Simulation summary

[r²SCAN] InAl2P3 (Pmm2), +2% uniaxial strain along [010]: strain energy per atom = 3.291 meV per atom, longitudinal stress in uniaxial tension (+) or compression (−) = 2.364 GPa
[GW (G0W0@PBE)] ordered Mg₀.₅Zn₀.₅O (P3m1, no. 156), +1% biaxial strain in the (0001) plane: theoretical E_gap = 3.4 eV [measured: Mg0.5Zn0.5O (alloy): band gap 4.5 eV (film)]